RPBE gives substitutional Ru_Si at the coincidence-site interface of C54-structure TiSi2(001) with TiN(111) terminated by Ti (1 solute atom/1.38 nm², supercell matching 7:19 surface cells, rotation θ = 4.2°, ε(TiN) = -3.1%, -3.6%, with a < b < c) (remark: not checked against measurements; an idealized interface, with no sites tried inside the TiN; may depend strongly on the coverage; the host has moments that may be an artifact; the interface was relaxed in a higher electronic state; the solute relaxes over 1 Å off that site) an E_seg at the most stable segregation site, relative to a substitutional site in bulk TiSi2 (negative if bound) of -1.99 eV.
r2SCAN meta-GGA gives C54 TiSi2 with Mg substituted on Ti sites at the (113) twin boundary (substituting on the most open Ti site, one solute atom per 0.72 nm², with a the shortest axis and c the longest) (remark: not checked against measurements) an impurity segregation energy with respect to a substitutional lattice site in bulk TiSi2 (negative if bound) of -0.95 eV.
r2SCAN meta-GGA gives Ni substituting for Si at the coincidence interface of C54 TiSi2(001) with Si-terminated 3C-SiC(111) (substituting on the most open Si site, one solute atom per 0.59 nm², matched at 3:7 surface cells, rotated by 10.7°, SiC strained by 1.6% and 1%, with a the shortest axis and c the longest) (remark: not checked against measurements; an idealized interface, with no sites tried inside the SiC) an impurity segregation energy with respect to a substitutional lattice site in bulk TiSi2 (negative if bound) of -2.40 eV.
r²SCAN+rVV10 gives P substituting for Ti at the coincidence interface of C54 TiSi2(001) with two sheets of graphene (substituting for Ti 1.4 Å from the interface plane, one solute atom per 0.59 nm², matched at 1:4 surface cells, rotated by 0.1°, graphene strained by -2.8% and -3.4%, with a the shortest axis and c the longest) (remark: not checked against measurements; an idealized interface, with no sites tried inside the graphene) an impurity segregation energy with respect to a substitutional lattice site in bulk TiSi2 (negative if bound) of -2.59 eV.
r2SCAN meta-GGA gives substitution of Si by Co at the coherent interface formed by C54 TiSi2(001) and the O-terminated (0001) surface of α-quartz SiO2 (Si-site substitution at 1.3 Å from the interface plane, 0.59 nm² of interface per solute atom, supercell of 1:1 surface unit cells, rotated 0.1°, strain on SiO2 -2.9% and -3.4%, cell setting with a shortest and c longest) (remark: not checked against measurements; an idealized interface, with no sites tried inside the SiO2) an impurity segregation energy with respect to a substitutional lattice site in bulk TiSi2 (negative if bound) of -1.39 eV.